Computed values

At the LDA level, GaAgBr4 (Cmcm) shows a volume of 30.7 Å³ per atom.

According to PET-OMAD-S (machine-learned potential), CuPt-type GaInAs2 has a volume of 25.5 Å³ per atom.

According to SevenNet-0 (machine-learned potential), Ta2ScYO8 (P2) has a volume of 12.6 Å³ per atom.

At the r2SCAN level, Co2Hf3Si3 (Cmcm) shows a volume of 14.9 Å³ per atom.

According to PBEsol, In2NiO4 (Fd-3m) has a volume of 12.6 Å³ per atom.

According to PBEsol, MgCd3O4 (Amm2) has a volume of 15.1 Å³ per atom.

According to PET-OMat-S (machine-learned potential), Ga2AlAs3 (Imm2) has a volume of 23.7 Å³ per atom.

At the MACE-MPA-0+D3(BJ) (machine-learned potential) level, SnTiCa2O6 (R3) shows a volume of 12.9 Å³ per atom.

According to PBEsol, HgZn5Te6 (Cm) has a volume of 28.7 Å³ per atom.

At the SevenNet-l3i5 (machine-learned potential) level, NiTiSi4 (R-3m) shows a volume of 15.0 Å³ per atom.

At the PET-OMat-S (machine-learned potential) level, GaInPAs (P3m1) shows a volume of 25.2 Å³ per atom.

At the r2SCAN level, L10 NiCu shows a volume of 10.8 Å³ per atom.

At the r2SCAN+D3(BJ)-ATM level, strontium hafnate (Pnma) shows a volume of 13.6 Å³ per atom.

According to PBEsol, AlInN2 (R3m) has a volume of 12.9 Å³ per atom.

At the WC level, Ge3SiO8 (C2/m) shows a volume of 9.2 Å³ per atom.

At the r2SCAN level, MoTa3O6 (R3) shows a volume of 11.3 Å³ per atom.